Simulation summary

RPBE//r²SCAN+rVV10 run on α-cristobalite SiO₂(101) with 4.9 Q3 silanols (single Si-OH) per nm², reaction O-SiMe3* + ZnEt2 → O-ZnEt* + SiMe3Et (inhibitor's displacement; following O-H* + SiMe3(NMe2) → O-SiMe3* + HNMe2; the grafted Si is bonded to one O of the surface), 1.63 nm² cell (remark: not checked against measurements) finished: reactant adsorption energy (negative if bound) = 0.46 eV, reaction energy ΔE, separated reactants → separated products = 0.32 eV, E_rxn with the gaseous product still adsorbed, relative to the separated reactants = 0.60 eV, desorption energy of the volatile product = -0.28 eV
PBEsol (partly with r²SCAN force constants) + T-matrix and Boltzmann transport run on beta-Ga2O3 (C2/m), interstitial Cu, charge +1, no free-carrier scattering, 1e20 defects/cm³, axes b < c < a (remark: the same calculation in r2SCAN missed its lab check on dopants that give free carriers; the defect's scattering is probably a little low) finished: κ_L along a at room temperature = 10.8 W m-1 K-1, κ_ph (∥ b, T = 300 K) = 17.5 W m-1 K-1, lattice thermal conductivity perpendicular to the ab plane at room temperature = 14.2 W m-1 K-1
transition-state theory on r²SCAN on r²SCAN+rVV10 geometries run on SiCO glass without hydrogen (carbon content 9 at.%, represented by Si₄₂C₁₀O₆₄), one HF molecule (remark: not checked against measurements; the glass is a bond-switching model; may hold only below about 10^3 Pa; for the intact gas, which may also react with the glass; uncertain by an order of magnitude or more; a real film may be far more permeable; in some cells a lower path may be missing, or one of the path's saddles is unconfirmed, so the barrier may be too low) finished: 5-cell median of log₁₀ permeability at 25 °C in the dilute limit, with permeability in mol·m/(m²·s·Pa) = -14.8
HSE06 run on pseudomorphically strained Al₀.₂₅Ga₀.₇₅As layer on GaAs(001), interface 2 (remark: the alloy is an ordered stand-in; this method missed its lab check) finished: valence band offset (VBM of GaAs less that of Al0.25Ga0.75As) = 0.14 eV
CCSD(T)//ωB97X-D3(BJ) run on gas-phase dissociative electron attachment e⁻ + SeCl(OMe) → Se(OMe) + Cl⁻ (remark: not checked against measurements) finished: thermodynamic threshold (T = 0 K) = -0.90 eV
collision-limit rate theory on ωB97M-V//ωB97X-D3(BJ) run on exchange reaction HfCl₄(g) + Al(CH₃)₃(g) → Hf(CH₃)Cl₃(g) + Al(CH₃)₂Cl(g) (remark: not checked against measurements; no saddle was found, and the real rate may be far lower) finished: log10 rate constant (upper bound, cm3 molecule-1 s-1, 100 °C, high-P limit) = -10.1, log10 rate constant (upper bound, cm3 molecule-1 s-1, 200 °C, high-P limit) = -9.8, log10 rate constant (upper bound, cm3 molecule-1 s-1, 300 °C, high-P limit) = -9.7, log10 rate constant (upper bound, cm3 molecule-1 s-1, 400 °C, high-P limit) = -9.6
transition-state theory on RPBE//r²SCAN+rVV10 run on clean Ga-adatom GaN(0001)-(2×2) surface, reaction H2(g) → H* + H* (dissociative adsorption; H goes to the Ga adatom and H to the Ga rest atom) at an adatom and the nearest rest atom (bare Ga and bare Ga), 1.05 nm² cell (remark: r2SCAN+rVV10 missed its lab check on barriers) finished: log10 of the reaction rate per free site in s⁻¹ from the gas at 1 Torr and 700 °C = 1.2, log10 of the reaction rate per free site in s⁻¹ from the gas at 1 Torr and 900 °C = 1.7, log10 of the reaction rate per free site in s⁻¹ from the gas at 1 Torr and 1100 °C = 2.0
r²SCAN ΔSCF on r²SCAN+rVV10 geometries run on amorphous Si3N4 with 4.3 NH2 and 4.3 NH per nm², surface Si atom (bonded to 3 N, and to I of the adsorbate; 1.5 Å below the adsorbate-free surface's top heavy atom) beside reacted HfI4 (split into HfI3 (on N) and I (on Si)), coverage 0.86 per nm² (remark: its lab check passed, but had no case like this; one small patch, and a learned potential made the glass; the surface is metastable, as it has a lower form; other products may be lower) finished: Si 2p3/2 BE (vs. E_vac of the adsorbate-free surface, one-point calibration to experiment) = 105.77 eV, XPS chemical shift of Si 2p3/2 from the substrate component = 0.54 eV, initial-state Si 2p3/2 chemical shift referenced to the substrate signal = 0.85 eV, screening component of the substrate-referenced silicon 2p3/2 binding-energy shift = -0.31 eV